DFT results

formula  space group  case  method  remark  ionization potential (IP) [eV]
YBiO3  Pnma  (001) surface, ending in 2 O over O, from the bulk band edges  DFT-HSE06  -  5.2
Rb<sub>2</sub>BiMoO<sub>4</sub>(PO<sub>4</sub>)  Ibca  (001) surface plane, terminated by 2 O over Mo, from the bulk band edges  DFT-r2SCAN  -  6.4
double perovskite Sr<sub>2</sub>AlSbO<sub>6</sub>(111)  -  terminated by a half layer of Al over SrO<sub>3</sub>, from the bulk band edges  DFT-HSE06  -  5.5
Y(SeO3)F  P21/m  (100) surface, ending in F over Se, from the bulk band edges  DFT-r2SCAN  -  7.5
strontium orthoborate (Sr<sub>3</sub>(BO<sub>3</sub>)<sub>2</sub>)  R-3c  (10-11) surface plane, terminated by O over SrBO, from the bulk band edges  DFT-r2SCAN  -  4.1
SrCrO4  P21/c  (001) surface, ending in O over 2 O, from the bulk band edges  DFT-HSE06  -  8.6
KPO2NH  R-3  (0001) surface, ending in H (out of KH) over O, N, P, K (out of KH) and O, from the bulk band edges  DFT-HSE06  -  7.8
La3SiN4F  Pnma  (010) surface, ending in La over N, from the bulk band edges  DFT-HSE06  -  2.7
Na<sub>3</sub>(HSO<sub>4</sub>)(SO<sub>4</sub>)  P2<sub>1</sub>/c  (001) surface plane, terminated by O over Na (out of NaO), O (out of NaO) and SO, from the bulk band edges  DFT-r2SCAN  -  6.6
YP5  P21/m  (10-1) surface, ending in 2 P over YP2, from the bulk band edges  DFT-r2SCAN  -  5.6
Bi4GeS7  P-3m1  (0001) surface, ending in S over Bi, S and Bi, from the bulk band edges  DFT-HSE06  -  6.4
Al<sub>2</sub>(CN<sub>2</sub>)<sub>3</sub>(11-20)  R-3c  terminated by CN<sub>4</sub> over 2 C, from the bulk band edges  DFT-HSE06  -  8.2
C<sub>13</sub>H<sub>14</sub>Cl<sub>2</sub>N<sub>2</sub>Zn(100)  P2<sub>1</sub>/m  terminated by Cl (out of C<sub>2</sub>Cl) over Cl, ZnH<sub>2</sub>, 2 H, C<sub>2</sub>H<sub>2</sub>, N<sub>2</sub>H<sub>2</sub>, 2 C (out of C<sub>2</sub>Cl) and 2 H, from the bulk band edges  r²SCAN+rVV10  -  8.0
Dy2O2(SO4)  C2/c  (310) surface, ending in O over 4 O, from the bulk band edges  DFT-HSE06  4f levels left out  8.1
GaSi<sub>3</sub>C<sub>3</sub>N(10-1)  Pm  terminated by C over Si, from the bulk band edges  DFT-r2SCAN  -  6.7
Tl2CdSnTe4  I-42m  (110) surface, ending in half a plane of Tl over Te, from the bulk band edges  r²SCAN+rVV10  -  4.4
CaIr2P2  P3221  (0001) surface, ending in half a plane of Ir over P, from the bulk band edges  DFT-HSE06  -  4.4
RuSi<sub>2</sub>(001)  Cmce  terminated by a half layer of Si over Ru, from the bulk band edges  DFT-HSE06  -  4.5
2H-molybdenum diselenide(0001)  -  terminated by Se over Mo, from the bulk band edges  DFT-HSE06  -  5.4
Al2AsP  I-42d  (110) surface, ending in Al2AsP over Al2AsP, from the bulk band edges  DFT-HSE06  -  6.0
α-Cu3V2O8  P-1  (001) surface, ending in O over O and Cu, from the bulk band edges  DFT-r2SCAN  -  6.7
C28H28Br2Cd2N4O10  P-1  (101) surface, ending in O over H, from the bulk band edges  DFT-HSE06  -  6.7
Bi<sub>2</sub>SeS<sub>2</sub>(010)  Immm  terminated by Bi<sub>2</sub>SeS<sub>2</sub> over Bi<sub>2</sub>SeS<sub>2</sub>, from the bulk band edges  DFT-HSE06  -  5.4
Cu<sub>2</sub>CdSiTeS<sub>3</sub>(111)  Cm  terminated by S over Si, from the bulk band edges  DFT-HSE06  -  5.6